Computed values

diamond cubic Si [Fd-3m], Au on Si's site next to interstitial F, charge -1, spin 1/2, about Cs symmetry, nucleus: Si with 4 Si at 2.35 to 2.36 Å, 3.79 Å from the atom with the most spin | PBEsol on HSE06 geometries (remark: a mean over unlike nuclei or directions; sensitive to the k-mesh; the isotropic part lacks core polarization) | A_iso(²⁹Si): -18.9 MHz | anisotropic ²⁹Si hyperfine constant b (A∥ = a + 2b): -3.39 MHz
4H-SiC [P63mc], interstitial F next to interstitial O, 4H polytype, charge 0, spin 1/2, about Cs symmetry, nucleus: Si with 1 O at 1.76 Å and 4 C at 1.83 to 2.22 Å, 2.22 Å from the atom with the most spin | DD-PBE0 on HSE06 geometries (remark: this charge is never the stable one; the isotropic part lacks core polarization) | A_iso(²⁹Si): 19.5 MHz | anisotropic ²⁹Si hyperfine constant b (A∥ = a + 2b): -1.80 MHz
β-Si3N4 [P63/m], Sn on Si's site, charge -1, spin 1/2, about Cs symmetry, nucleus: Si with 4 N at 1.67 to 1.76 Å, 3.02 Å from the atom with the most spin, mean of 2 alike | r2SCAN on HSE06 geometries (remark: this charge is never the stable one; the isotropic part lacks core polarization) | A_iso(²⁹Si): 3.99 MHz | anisotropic ²⁹Si hyperfine constant b (A∥ = a + 2b): -1.18 MHz